Computed values

Au2Pd6Ni in C2/m
functional: r2SCAN
unsigned quadrupole coupling constant (QCC) of Au: 19.9 MHz
frequency of the uppermost Au NQR line: 10.5 MHz

La2Pd3AuSb4 in P-4m2
functional: r2SCAN
unsigned quadrupole coupling constant (QCC) of Au: 83.9 MHz
frequency of the uppermost Au NQR line: 42.0 MHz

Mg2IrAl in P63/mmc
functional: r2SCAN
unsigned quadrupole coupling constant (QCC) of Ir: 172 MHz
frequency of the uppermost Ir NQR line: 86.2 MHz

K2OsO6H4 in I4/mmm
functional: r2SCAN
unsigned quadrupole coupling constant (QCC) of Os: 527 MHz
frequency of the uppermost Os NQR line: 264 MHz

IrCoFeNb in Pmmm
functional: r2SCAN
unsigned quadrupole coupling constant (QCC) of Ir: 162 MHz
frequency of the uppermost Ir NQR line: 83.3 MHz

OsKBr6 in R-3m
functional: r2SCAN+rVV10
unsigned quadrupole coupling constant (QCC) of Os: 62.1 MHz
frequency of the uppermost Os NQR line: 31.0 MHz

Sn2IrSr in Cmcm
functional: r2SCAN
unsigned quadrupole coupling constant (QCC) of Ir: 193 MHz
frequency of the uppermost Ir NQR line: 96.8 MHz

AuRh3La2As4 in P-4m2
functional: r2SCAN
unsigned quadrupole coupling constant (QCC) of Au: 38.5 MHz
frequency of the uppermost Au NQR line: 19.3 MHz

Zn2NiSr8 in C2/m
functional: r2SCAN+rVV10
unsigned quadrupole coupling constant (QCC) of Zn: 10.2 MHz
frequency of the uppermost Zn NQR line: 2.83 MHz

Cr2Rh6Ir in C2/m
functional: r2SCAN
unsigned quadrupole coupling constant (QCC) of Ir: 142 MHz
frequency of the uppermost Ir NQR line: 71.3 MHz

Zn4Au2Ca in P42/mnm
functional: r2SCAN
unsigned quadrupole coupling constant (QCC) of Au: 419 MHz
frequency of the uppermost Au NQR line: 210 MHz

OsNpCsO6 in Imma
functional: r2SCAN
unsigned quadrupole coupling constant (QCC) of Os: 362 MHz
frequency of the uppermost Os NQR line: 182 MHz